With r²SCAN, we obtain for TiMnO₄ (Pmn2₁, orthorhombic) (remark: not the ground state) a magnetic moment per atom of 0.50 μ_B/atom. Calculations on WVO₄ (P2₁/c, monoclinic) (opposite spins on successive (001) layers) with vdW-DF-cx yield a magnetic moment per atom of 0.00 μ_B/atom. With GGA-PBEsol, we obtain for La₂TiCoO₆ (Fm3̄m, cubic) a magnetic moment per atom of 0.10 μ_B/atom. With LAK, we obtain for TiCoNiAl (P4mm, tetragonal) a magnetic moment per atom of 0.34 μ_B/atom. Calculations on Mn₂SbPb (P6̄m2, hexagonal) (+2% (0001) biaxial strain) with GGA-PBEsol yield a magnetic moment per atom of 1.61 μ_B/atom. With revPBE, we obtain for NiCu (Pm3̄m, cubic) a magnetic moment per atom of 0.11 μ_B/atom. With GGA-PBEsol, we obtain for CoAgCu₂ (Pmm2, orthorhombic) (uniaxial [001] strain of +1.6%, laterally clamped) a magnetic moment per atom of 0.40 μ_B/atom. Calculations on Co₂Pt₃PdNi₂ (Pmm2, orthorhombic) (-1% (100) biaxial strain) with optB88-vdW yield a magnetic moment per atom of 0.83 μ_B/atom.